- Y₄MgRh₃O₁₂ [P1̄, triclinic], Mg vacancy migration, path: the easiest: r²SCAN on a learned potential's paths diffusion barrier along a path using only the mobile ion's own lattice sites 6.85 eV
- alpha-Al₂O₃(0001), Al termination above 3 O, from the bulk band edges: DFT-r2SCAN electron affinity (EA) -0.45 eV [measured: Al2O3 (phase not stated): electron affinity = 1.35 eV]
- MgAl₂TiO₆ [R3, rhombohedral], vacant Mg site (VMg), growth conditions most conducive to defect formation: r²SCAN with HSE06 band edges midgap formation energy 1.83 eV
- Mg₂Sn₂As₃P(001) [C2, monoclinic], a half layer of As termination above Mg: r²SCAN+rVV10 surface energy 0.88 J/m²
- wurtzite GaN [P6₃mc, hexagonal], complex formed by a substitutional Ca impurity at the Ga site and a F interstitial (Ca_{Ga}–Fᵢ): DFT-HSE06 (remark: Ca_Ga–F_i(0) can rearrange into a lower defect; Ca_Ga–F_i can rearrange into a lower defect; F_i can rearrange into a lower defect) binding energy (isolated defects minus complex) for Ca_{Ga} (q = -1) + Fᵢ (q = +1) -> (Ca_{Ga}–Fᵢ) (q = 0) 0.96 eV
- DyBi2O4I [P4/mmm], interstitial H: DFT-HSE06 (remark: 4f levels left out) donor level (+1/0) above E_v 2.17 eV, donor level (+1/0) below E_c 0.00 eV
- Cr₃N₂ [R3̄c, rhombohedral]: DFT-r2SCAN ΔH_f -0.46 eV/atom
- ThOTe [P4/nmm], (001) surface, ending in Te over Th, from the bulk band edges: DFT-r2SCAN electron affinity (EA) 4.70 eV
- SrZn₂Sb₂ [P3̄m1, trigonal], Zn antisite on the Sr site (ZnSr), growth conditions most conducive to defect formation: r²SCAN+rVV10 with HSE06 band edges defect formation energy at the valence band maximum (q = 0) 0.72 eV, defect formation energy at the valence band maximum (q = -2) 1.72 eV
- Ca₂Cu₂Al₃(201̄) [C2/m, monoclinic], Al termination above Cu: DFT-r2SCAN work function 4.34 eV
- Sr₂YTaO₆ [P2₁/c, monoclinic], substitutional Ni impurity at the Ta site (NiTa): r²SCAN with HSE06 band edges FWHM at 300 K of the luminescence from hole capture by a centre of charge -2 0.64 eV
- MgPSeS2 [C2/m]: r²SCAN+rVV10 with HSE06 band edges p-type doping limit above the VBM 0.36 eV, n-type Fermi-level limit below the conduction band edge 1.14 eV
- A15 Mo₃Si(100) [Pm3̄n, cubic], a half layer of Mo termination above Mo₂Si: DFT-r2SCAN work function 4.36 eV
- BaMgBiF [P4/nmm], interstitial H, in the growth that favours it most: r²SCAN+rVV10 with HSE06 band edges (remark: further charges may be stable) defect formation energy at the valence band maximum (q = +1) 1.40 eV, defect formation energy at the valence band maximum (q = -1) 2.22 eV
- Pu2TeCl2 [R-3m]: r²SCAN+rVV10 minimum Pu–Cl interatomic distance 2.85 angstrom, minimum Pu–Te interatomic distance 3.14 angstrom
- Y₄GeTe₄ [C2/m, monoclinic], substitutional Mg impurity at the Y site (MgY), Wyckoff position 4i (0.41, 0, 0.09), at the chemical potential limit that most favours the defect: r²SCAN+rVV10 with HSE06 band edges (remark: further charges may be stable) defect formation energy at the valence band maximum (q = -1) 1.14 eV
- LaScGe [I4/mmm], (101) surface, ending in La over Sc and, on the other side, ending in Ge over Sc: DFT-r2SCAN γ_avg 1.29 J/m², average tensile surface stress (τ_11 + τ_22)/2 1.2 N/m
- low quartz (SiO₂), complex formed by a substitutional Ga impurity at the Si site and a Na interstitial (Ga_{Si}–Naᵢ): DFT-HSE06 (remark: shallow levels aren't counted) highest stable charge state 1 e
- MgBe₂Te₃ [Cc, monoclinic], H interstitial (Hᵢ): DFT-HSE06 transition level (+1/-1) above E_v 0.94 eV, transition level (+1/-1) below E_c 1.82 eV
- anhydrite (CaSO₄), (010) slab, 2 O termination above CaS, from the bulk band edges: DFT-r2SCAN electron affinity (EA) 0.75 eV
- BaZrO₃ [R3̄c, rhombohedral], Ba antisite on the Zr site (BaZr): r²SCAN with HSE06 band edges transition level (0/-2) above E_v 1.46 eV, transition level (0/-2) below E_c 3.25 eV
- Ni4N [Pm-3m], (110) surface, ending in half a plane of Ni over Ni2N: DFT-r2SCAN azimuthally averaged tensile surface stress 1.9 N/m
- AgNb₃O₈ [Ibam, orthorhombic]: DFT-r2SCAN minimum Nb–O interatomic distance 1.85 angstrom, minimum Ag–O interatomic distance 2.48 angstrom
- Hf0.5Ta1.5Si [I4/mcm], random alloy: DFT-r2SCAN mean atomic volume 16.5 Å³ per atom